First-principles data

HSE06 hybrid DFT predicts that the point defect $\mathrm{Sc_{Sn}}$ in cassiterite (SnO$_{2}$) (charge +1, spin 1, about C2v symmetry, nucleus: Sn with 6 O at 2.06 to 2.08 Å, 3.61 Å from the atom with the most spin, mean of 4 alike) (remark: the isotropic part lacks core polarization) has a ¹¹⁹Sn isotropic hyperfine parameter of 11.9 MHz and an anisotropic ¹¹⁹Sn hyperfine coupling constant b (A∥ = a + 2b) of -0.63 MHz.